At the r2SCAN level, Pd5Au5Zn2 (space group C2/m) shows a mean Pd Bader volume of 15.6 Å^3, a mean Au Bader volume of 17.7 Å^3 and a mean Zn Bader volume of 11.1 Å^3.

At the r2SCAN level, NaAcF4 (space group P4/mmm) shows a mean Na Bader volume of 9.0 Å^3, a mean Ac Bader volume of 21.1 Å^3 and a mean F Bader volume of 16.5 Å^3.

At the r2SCAN level, PtIn3 (space group Pnma) shows a mean Pt Bader volume of 23.8 Å^3 and a mean In Bader volume of 20.8 Å^3.

At the r²SCAN+rVV10 level, CrGd8Te13Cl (space group Cmc21) shows a mean Gd Bader volume of 18.5 Å^3, a mean Cr Bader volume of 12.2 Å^3, a mean Te Bader volume of 37.0 Å^3 and a mean Cl Bader volume of 23.4 Å^3.